Compound & Case & Theory & Remark & Bond-parallel Cartesian force constant k$_{∥}$ between the two bonded atoms [eV/Å²] \\
\hline
(10$\bar{1}$0) face of AlN whose topmost Al atoms each carry one OH and whose topmost N atoms each carry one H & band of the C-H stretch of CH3 bonded to N (the 3rd highest in wavenumber of 3 such; one mode per cell) at the reacting site after the step O-H* + Hf(NMe2)4 → O-Hf(NMe2)3* + HNMe2, slab model with a cell area of 0.9 nm² & r2SCAN+rVV10 & noisy force constants; the product may have lower forms & 26.0 \\